Task: estimate the transition-state theory on optB88-vdW//r2SCAN+rVV10 result for the reaction N-H* + Ru(EtCp)2 → N-Ru(EtCp)* + EtCpH (Ru(EtCp)2 = bis(ethylcyclopentadienyl)ruthenium) on amorphous Si3N4 surface with 4.3 NH2 nm⁻² and 4.3 NH nm⁻² (at a gas pressure of 10 Pa, in a 1.16 nm² simulation cell) (remark: r2SCAN+rVV10 missed its lab check on sticking probabilities; a higher saddle may lie on the way; a lower path may exist; crowded by its periodic images; its edge-sharing tetrahedra may be unusually reactive; one patch of a glass that a learned potential made; the slab has a lower form).
Answer: log10 of the net rate per site in s⁻¹ at 150 °C, ignoring competing reactions -16.2, log10 of the net rate per site in s⁻¹ at 250 °C, ignoring competing reactions -13.4, log10 of the net rate per site in s⁻¹ at 350 °C, ignoring competing reactions -11.4 and log10 of the net rate per site in s⁻¹ at 450 °C, ignoring competing reactions -10.0